Compound & Space group & Method & Remark & Result \\
\hline
intermetallic NbRu$_{8}$ & I4/mmm & SevenNet-0 (machine-learned potential) & - & formation energy 0.0 eV atom⁻¹ \\
ClCs$_{2}$F$_{5}$NaSb & I4mm & r2SCAN meta-GGA & doubtful & hole effective mass (harmonic mean over directions) 3.970 m0 \\